## Pm-3m TbMg(100) on Fm-3m Ag(100)
r²SCAN+rVV10 results
work of separation: 2.18 J/m²
shortest distance across: 2.76 Å
contact potential: -1.39 eV

## hexagonal K₃Bi(0001)/cubic InP(110)
r²SCAN+rVV10 results
work of separation: 0.403 J/m²
shortest distance across: 2.92 Å
interface dipole: -2.07 eV

## tetragonal Ba₂ZrO₄(110)/tetragonal K₂PdCl₄(100)
r²SCAN+rVV10 results
work of separation: 0.405 J/m²
shortest distance across: 2.57 Å
interface dipole: 2.16 eV

## I4/mmm TaNi2(110) on P63/mmc WSe2(0001)
r²SCAN+rVV10 results
remark: this method failed a lab check: work of separation
work of separation: 0.969 J/m²

## P6/mmm TaB2(10-11) on P63mc CdSe(10-10), fit 3
r²SCAN+rVV10 results
remark: this method failed a lab check: work of separation
work of separation: 0.951 J/m²

## tetragonal YVO₄(100)/rhombohedral GeSb₂Te₄(0001)
r²SCAN+rVV10 results
work of separation: 0.306 J/m²
shortest distance across: 3.09 Å
interface dipole: 0.00357 eV

## R-3c RhF3(01-12) on R-3c Al2O3(01-12)
r²SCAN+rVV10 results
work of separation: 1.77 J/m²
shortest distance across: 1.72 Å
interface dipole: 2.19 eV

## tetragonal CaGeN₂(100)/monoclinic AlGa₃N₄(010) [wurtzite (11-20)]
r²SCAN+rVV10 results
work of separation: 1.93 J/m²
shortest distance across: 1.81 Å
interface dipole: 0.0590 eV